Task: estimate the DFT (r2SCAN) result for FeCrN2 in P-4m2.
Answer: density of states within about 0.2 eV of the Fermi level 0.465 states/eV per atom, mean Fermi velocity 3.839 10⁵ m/s, spin polarisation near the Fermi level 9.13 % and largest spin moment on one atom 1.826 μB

Task: estimate the revPBE result for Cr3Ta2CN4 in Amm2.
Answer: density of states within about 0.2 eV of the Fermi level 0.425 states/eV per atom, spin polarisation near the Fermi level 1.92 % and largest spin moment on one atom 0.397 μB

Task: estimate the DFT-PBEsol result for NbZr2TiSi4 in Pmmm (ε_biax = -2.4% in the (001) plane).
Answer: density of states within about 0.2 eV of the Fermi level 0.465 states/eV per atom, energy relative to the unstrained cell 9.900 meV/atom and mean in-plane stress, positive in tension -3.920 GPa

Q: What does DFT (LDA) give for Cr2OSeI2 in Pmm2?
A: The density of states within about 0.2 eV of the Fermi level is 0.466 states/eV per atom, the spin polarisation near the Fermi level is 96.98 % and the largest spin moment on one atom is 2.946 μB.

Q: What does DFT (LDA) give for NbScPS2 in R3m?
A: The density of states within about 0.2 eV of the Fermi level is 0.455 states/eV per atom.

Q: What does DFT-PBEsol give for Mo5Nb2 in Fmmm?
A: The density of states within about 0.2 eV of the Fermi level is 0.533 states/eV per atom.

Task: estimate the DFT-PBE result for Zn2HgPSb in P4mm (same cell size and shape as HgZn2PAs) (remark: doubtful).
Answer: density of states within about 0.2 eV of the Fermi level 0.368 states/eV per atom

Task: estimate the DFT-PBE result for AlTb3 in Pm-3m (under uniaxial strain of +2% in the [111] direction, other dimensions fixed).
Answer: density of states within about 0.2 eV of the Fermi level 4.279 states/eV per atom, mean Fermi velocity 0.757 10⁵ m/s, spin polarisation near the Fermi level -72.73 %, largest spin moment on one atom 5.737 μB, energy relative to the unstrained cell 2.855 meV/atom and uniaxial stress, positive in tension 1.653 GPa

Q: What does WC give for ordered CdS0.5Se0.5 in R-3m (same cell size and shape as Hg2SSe) (remark: doubtful)?
A: The density of states within about 0.2 eV of the Fermi level is 0.119 states/eV per atom.

Task: estimate the DFT-PBE result for TiW2B6 in R-3m.
Answer: density of states within about 0.2 eV of the Fermi level 0.404 states/eV per atom

Q: What does DFT (r2SCAN) give for a sheet of Mn2FeO6 (remark: not the ground state)?
A: The density of states within about 0.2 eV of the Fermi level is 0.589 states/eV per atom, the spin polarisation near the Fermi level is 92.73 % and the largest spin moment on one atom is 3.509 μB.

Q: What does DFT-PBE give for Zn2CuNi in Pmmm (ε_biax = +1.2% in the (010) plane)?
A: The density of states within about 0.2 eV of the Fermi level is 0.409 states/eV per atom, the mean Fermi velocity is 6.649 10⁵ m/s, the energy relative to the unstrained cell is 0.855 meV/atom and the mean in-plane stress, positive in tension is 0.853 GPa.

Q: What does SCAN give for NiCoPt2 in I-4m2?
A: The density of states within about 0.2 eV of the Fermi level is 0.850 states/eV per atom, the mean Fermi velocity is 3.053 10⁵ m/s, the spin polarisation near the Fermi level is -52.47 % and the largest spin moment on one atom is 2.077 μB.

Task: estimate the DFT (r2SCAN) result for Hf2GeSiTe2 in P-4m2 (+1% biaxial strain in the (001) plane) (remark: doubtful: it relaxed to a cell whose proportions differ from the given one's by over 8%).
Answer: density of states within about 0.2 eV of the Fermi level 0.208 states/eV per atom, energy relative to the unstrained cell 2.891 meV/atom and mean in-plane stress, positive in tension 1.993 GPa

Task: estimate the DFT-PBE result for AlCoRuNb in P4mm (ε_biax = -1.6% in the (001) plane).
Answer: density of states within about 0.2 eV of the Fermi level 0.816 states/eV per atom and mean Fermi velocity 2.716 10⁵ m/s

Task: estimate the DFT-PBE result for TiYGe in P4/nmm.
Answer: density of states within about 0.2 eV of the Fermi level 1.056 states/eV per atom